First-principles data

Q: What does PBEsol+DMFT at 600 K with U = 4.2 eV give for Cs2AgCrI6 in Fm-3m (u: 4.2, double counting: following, kelvin: 600)?
A: The proportion of states on the magnetic ions at the poorer edge of the DMFT band gap, defined as 0 if the gap is absent or set by a broad band is 16 %.

Q: What does r2SCAN+rVV10 give for Rb2AuBr4 in P2/m?
A: The net spin moment is 0.00 μB/atom.

Task: estimate the r2SCAN+rVV10 result for Sr4N2Cl5 in Immm.
Answer: G 22 GPa and modulus of elasticity in tension 57 GPa

Task: estimate the r2SCAN, calibrated result for α-sodium ferrite (element: Fe).
Answer: Mössbauer isomer shift (IS) of iron-57 0.49 mm/s